Computed values

Lu on BAs(110) by DFT-r2SCAN → specific interfacial energy -2.27 J m⁻²
Ti/GaP(110) interface by DFT-r2SCAN → specific interfacial energy -2.14 J m⁻²
Ca/Ge(110) interface by DFT-r2SCAN → specific interfacial energy -2.34 J m⁻²
V on InGaAs2(110) by DFT-r2SCAN → specific interfacial energy 0.0814 J m⁻²
AuGa2 on GaP(110) by DFT-r2SCAN → specific interfacial energy 0.821 J m⁻²
Mo2C on BeTe(110) by DFT-r2SCAN → specific interfacial energy 2.19 J m⁻²
Ba/Si(111) interface by DFT-r2SCAN → specific interfacial energy -0.302 J m⁻²
Dy/InAlP$_{2}$(110) interface by DFT-r2SCAN → specific interfacial energy -3.82 J m⁻²
WSi$_{2}$/InAlAs$_{2}$(001) interface by DFT-r2SCAN → specific interfacial energy 1.69 J m⁻²
CoSi on Si(111) by DFT-r2SCAN → specific interfacial energy 1.52 J m⁻²
Ta$_{5}$Si$_{3}$/Si(111) interface by DFT-r2SCAN → specific interfacial energy 1.37 J m⁻²
V on InAlAs2(001) by DFT-r2SCAN → specific interfacial energy 0.265 J m⁻²